Within TASK, V_O near the a-SiO₂/a-InGaZnO₄ interface (mixed In/Si coordination (2 In, 1 Si), 0.1 Å inside a-SiO₂ from interface 2) (remark: one site in one model; shallow levels aren't counted; a nearby site is lower; a lower state of another sort isn't counted) is found to have a preferred charge state for a Fermi level at the valence band top of amorphous InGaZnO₄ of 2 e and a q at E_F = E_CBM of amorphous InGaZnO₄ of 0.00 e. V_O with NH added, near the amorphous Al₂O₃/amorphous InGaZnO₄ interface (1.5 Å deep in a-InGaZnO₄, measured from interface 1) was studied in HSE06 (remark: one site in one model; shallow levels aren't counted; the passivant doesn't stay bonded at the defect; includes a wider rearrangement of the stack), where its preferred charge state for a Fermi level at the valence band top of amorphous InGaZnO₄ equals 4 e and its q at E_F = E_CBM of amorphous InGaZnO₄ equals 0.00 e. Within TASK, oxygen interstitial close to the amorphous HfO₂/amorphous InGaZnO₄ interface (0.5 Å into the amorphous HfO2 from interface 1, bonded to 1 Hf + 1 O + 1 Zn at charge 0, bonded to 1 Hf + 1 In + 1 Zn at charge -2) (remark: one site in one model; shallow levels aren't counted; includes a wider rearrangement of the stack; its depth differs with its charge) is found to have a preferred charge state for a Fermi level at the valence band top of amorphous InGaZnO₄ of 0.00 e and a q at E_F = E_CBM of amorphous InGaZnO₄ of -2 e.